rev-vdW-DF2 gives an ordered monolayer of the thiol C12H23F3S (R-SH → RS* + H*, R = 12,12,12-trifluorododecyl, H* on a surface anion) on bare anatase TiO2(101) (3.88 molecules per nm², 3 per cell) (remark: not checked against measurements; protons moved, so the layer isn't quite the equation's product) an energy of reaction per attached molecule starting from the unfunctionalised substrate and the gas (negative if downhill) of -1.69 eV and an energy change per unit area on reaction of the gas with the uncoated surface (negative if energy is released) of -6.5 eV/nm².
BEEF-vdW on rev-vdW-DF2 geometries gives an ordered monolayer of the thiol C2H6S (R-SH → RS* + H*, R = ethyl, H* on a surface anion) on α-Al2O3 (surface orientation (0001), no adsorbates) (5.11 molecules per nm², 1 per cell) (remark: not checked against measurements) an energy of reaction per attached molecule starting from the unfunctionalised substrate and the gas (negative if downhill) of -1.34 eV.